{"formula": "bcc W Σ9 (114)[1-10] symmetrical tilt grain boundary containing H", "case": "interstitial site, solute coverage 4.69 atoms/nm²", "xc": "r2SCAN", "minimum H-W distance [angstrom]": 1.96, "net Bader charge of the H solute atom [e]": -0.43, "grain boundary expansion relative to the clean boundary, measured along the boundary normal [angstrom]": 0.07}